Simulation summary

Crystal  System  Functional  Remark  ε(1−/0) − E<sub>v</sub> [eV]  Pressure coefficient of the (0/-1) charge transition level with respect to the valence band edge [meV/GPa]  d[E<sub>C</sub> − ε(0/-1)]/dP [meV/GPa]
baddeleyite-type HfO<sub>2</sub>  F substitutional on O adjacent to an Y substitutional on Hf (F<sub>O</sub>–Y<sub>Hf</sub>), most stable geometry for each charge state  HSEsol  one charge would lose its carrier to a band; not checked against measurements  5.66  25  -14